HSE06 ΔSCF on r2SCAN+rVV10 geometries gives an N atom (in C16H41HfN4; bonded to H, 2 C and Hf; donating an H bond to O) of reacted Hf(NEt2)4 (turned into C16H41HfN4 (with H from the slab, on O)) on amorphous SiO2 with 4.1 OH per nm² (coverage 0.34 per nm²) (remark: not checked against measurements; one small patch, and a learned potential made the glass; the surface is metastable, as it has a lower form; other products may be lower) a core-level N 1s binding-energy shift (relative to N bonded to 2 C and Hf in gaseous Hf(NEt2)4) of 2.53 eV.